First-principles data

| formula | symmetry | system | method | remark | a [Å] | unit-cell parameter b [Å] | c-axis length [Å] | mean distance between the dopant and its 13 nearest neighbours [Å] | lattice volume change on a per-atom basis [%] |
|---|---|---|---|---|---|---|---|---|---|
| Ni3B | P1, #1 | Co_Ni (next to 3 B and 10 Ni), 1 in every 24 substituted | PBEsol | doubtful: the cells may differ in a second way, such as a distortion that only some of them made, so their differences needn't come from the stated change | 4.158 | 6.244 | 6.241 | 2.424 | 0.027 |